Computed values

Within DFT-LDA, a perovskite-type SrTiO3/CaZrO3 superlattice with (111) interfaces (2 and 2 cation planes in turn, stress-free, space group R3, pseudocubic axes a ≤ b ≤ c, single domain at 0 K and fixed strain) (remark: the same calculation in r2SCAN+rVV10 missed its lab check; the cell is polar, so this may be a frozen ferroelectric's response; omits the quantum motion that keeps real SrTiO3 non-polar) is found to have a lowest principal static dielectric constant of 34.3, an intermediate principal component of the diagonalized static dielectric tensor of 35.2 and a largest principal zero-frequency dielectric constant of 35.4.

In-doped anatase TiO2 with 2 In on the Ti sublattice and 2 H at interstitial sites per 8 f.u. (lowest-energy configuration in the search, zero-stress geometry, symmetry P1, a ≤ b along the parent anatase axes, single-domain crystal at constant strain, 0 K) was studied in r2SCAN+rVV10 with PBEsol's Born charges and ε∞ (remark: this method missed its lab check), where its lowest principal static dielectric constant equals 20.8, its intermediate principal component of the diagonalized static dielectric tensor equals 30.4 and its largest principal zero-frequency dielectric constant equals 64.1.

Ruddlesden-Popper Ca2SnO4 (stress-free, space group Pbca, the ideal Ruddlesden-Popper cell's axes a ≤ b, single domain at 0 K and fixed strain) was studied in r2SCAN+rVV10 with PBEsol's Born charges and ε∞, where its lowest principal static dielectric constant equals 10.9, its intermediate principal component of the diagonalized static dielectric tensor equals 12.6 and its largest principal zero-frequency dielectric constant equals 13.5.

Within DFT-LDA, a (110) superlattice of rutile TiO2 and GeO2 (1 and 1 cation planes in turn, stress-free, space group Pmmm, the ideal rutile cell's axes a ≤ b, single domain at 0 K and fixed strain) (remark: the same calculation in r2SCAN+rVV10 missed its lab check; functionals disagree on whether it's polar; undoped rutile TiO2 comes out much too soft) is found to have a lowest principal static dielectric constant of 27.5, an intermediate principal component of the diagonalized static dielectric tensor of 47.9 and a largest principal zero-frequency dielectric constant of 1140.

Within DFT (PBEsol), rutile TiO2 with 1 Ti replaced by Mg and 2 O by F in a supercell of 8 formula units (lowest arrangement found, stress-free, space group C2/m, the ideal rutile cell's axes a ≤ b, single domain at 0 K and fixed strain) (remark: the same calculation in r2SCAN+rVV10 missed its lab check; a very soft mode makes the permittivity uncertain along one axis; functionals disagree over twofold along one direction; undoped rutile TiO2 comes out much too soft) is found to have a lowest principal static dielectric constant of 46.4, an intermediate principal component of the diagonalized static dielectric tensor of 127 and a largest principal zero-frequency dielectric constant of 493.

a TiO2/SnO2 superlattice (rutile phase, (100) stacking) (1 and 1 cation planes in turn, stress-free, space group Cmm2, the ideal rutile cell's axes, single domain at 0 K and fixed strain) was studied in DFT-LDA (remark: the same calculation in r2SCAN+rVV10 missed its lab check; the cell is polar, so this may be a frozen ferroelectric's response; undoped rutile TiO2 comes out much too soft), where its lowest principal static dielectric constant equals 19.0, its intermediate principal component of the diagonalized static dielectric tensor equals 25.2 and its largest principal zero-frequency dielectric constant equals 86.0.

Nb/N co-doped SrHfO3 perovskite (1 Nb replacing Hf and 1 N replacing O per 8 f.u.) (0 K clamped monodomain response, lowest-energy atomic arrangement found, zero-stress geometry in P1, axes apc ≤ bpc ≤ cpc) was studied in DFT-LDA (remark: the same calculation in r2SCAN+rVV10 missed its lab check; the cell is polar, so this may be a frozen ferroelectric's response), where its lowest principal static dielectric constant equals 27.9, its intermediate principal component of the diagonalized static dielectric tensor equals 31.8 and its largest principal zero-frequency dielectric constant equals 34.2.

Ba-substituted perovskite SrZrO3 (6 Ba on Sr sites per 8 formula units) (single quasirandom supercell, lattice fixed at its zero-stress parameters, P21/m phase, a ≤ b ≤ c in pseudocubic notation, single-domain state at 0 K) was studied in DFT (PBEsol) (remark: the same calculation in r2SCAN+rVV10 missed its lab check), where its lowest principal static dielectric constant equals 43.8, its intermediate principal component of the diagonalized static dielectric tensor equals 54.6 and its largest principal zero-frequency dielectric constant equals 57.0.

Within DFT (PBEsol), a rutile cell of 8 TiO2 formula units with 1 Ti replaced with Zn and 1 O atom removed (minimum-energy arrangement among those tried, cell and ions relaxed to zero stress, Cm, a ≤ b along the undistorted rutile axes, single-domain state, fixed cell, 0 K) (remark: the same calculation in r2SCAN+rVV10 missed its lab check; the cell is polar, so this may be a frozen ferroelectric's response; undoped rutile TiO2 comes out much too soft) is found to have a lowest principal static dielectric constant of 60.8, an intermediate principal component of the diagonalized static dielectric tensor of 71.0 and a largest principal zero-frequency dielectric constant of 115.

Within r2SCAN+rVV10 with PBEsol's Born charges and ε∞, a (001) superlattice of rutile TiO2 and SiO2 (5 and 1 cation planes in turn, stress-free, space group C2/m, the ideal rutile cell's axes a ≤ b, single domain at 0 K and fixed strain) (remark: this method missed its lab check; undoped rutile TiO2 comes out much too soft) is found to have a lowest principal static dielectric constant of 77.6, an intermediate principal component of the diagonalized static dielectric tensor of 78.9 and a largest principal zero-frequency dielectric constant of 121.

Within r2SCAN+rVV10 with PBEsol's Born charges and ε∞, perovskite SrTiO3 with 1 Hf for Ti in 4 formula units ((001) film clamped to the lattice of SrRuO3, space group P4, pseudocubic axes a ≤ b, single domain at 0 K and fixed strain) (remark: this method missed its lab check; functionals give different space groups; for one orientation of the dopants; the cell is polar, so this may be a frozen ferroelectric's response; omits the quantum motion that keeps real SrTiO3 non-polar) is found to have a lowest principal static dielectric constant of 42.9, an intermediate principal component of the diagonalized static dielectric tensor of 430 and a largest principal zero-frequency dielectric constant of 430.

rutile TiO2 with 2 Al for Ti and 1 O vacancy in 16 formula units (lowest arrangement found, (110) film at -2% biaxial strain, space group Fmm2, the ideal rutile cell's axes a ≤ b, single domain at 0 K and fixed strain) was studied in DFT-LDA (remark: the same calculation in r2SCAN+rVV10 missed its lab check; the rutile cell can't hold a distortion that may lower it; for one orientation of the dopants; the cell is polar, so this may be a frozen ferroelectric's response; undoped rutile TiO2 comes out much too soft), where its lowest principal static dielectric constant equals 33.9, its intermediate principal component of the diagonalized static dielectric tensor equals 57.6 and its largest principal zero-frequency dielectric constant equals 127.

perovskite CaTiO3 with 1 Y and 1 Ta both substituting for Ti per 8 formula units (0 K clamped monodomain response, lowest-energy atomic arrangement found, zero-stress geometry in P1, axes apc ≤ bpc ≤ cpc) was studied in DFT (PBEsol) (remark: the same calculation in r2SCAN+rVV10 missed its lab check; the cell is polar, so this may be a frozen ferroelectric's response; r2SCAN+rVV10 overestimates undoped CaTiO3's permittivity), where its lowest principal static dielectric constant equals 85.9, its intermediate principal component of the diagonalized static dielectric tensor equals 118 and its largest principal zero-frequency dielectric constant equals 186.

Within r2SCAN+rVV10 with PBEsol's Born charges and ε∞, the rutile modification of TiO2 ((111) film strained 50% of the way to the lattice of SnO2, space group Cc, the ideal rutile cell's axes a ≤ b, single domain at 0 K and fixed strain) (remark: this method missed its lab check; the cell is polar, so this may be a frozen ferroelectric's response; undoped rutile TiO2 comes out much too soft) is found to have a lowest principal static dielectric constant of 121, an intermediate principal component of the diagonalized static dielectric tensor of 187 and a largest principal zero-frequency dielectric constant of 375.

Within DFT-LDA, perovskite SrSnO3 ((001) film at +1% biaxial strain, space group Pnma, pseudocubic axes a ≤ b, single domain at 0 K and fixed strain) (remark: not checked against measurements) is found to have a lowest principal static dielectric constant of 15.4, an intermediate principal component of the diagonalized static dielectric tensor of 16.4 and a largest principal zero-frequency dielectric constant of 17.7.

(Ga, Sb) co-doped rutile TiO2 with 1 Ga and 1 Sb on Ti sites in 8 formula units (lowest-energy config. found, zero-stress cell, s.g. Imm2, ideal-rutile axes a ≤ b, monodomain, const. strain, 0 K) was studied in DFT-LDA (remark: the same calculation in r2SCAN+rVV10 missed its lab check; undoped rutile TiO2 comes out much too soft), where its lowest principal static dielectric constant equals 105, its intermediate principal component of the diagonalized static dielectric tensor equals 111 and its largest principal zero-frequency dielectric constant equals 113.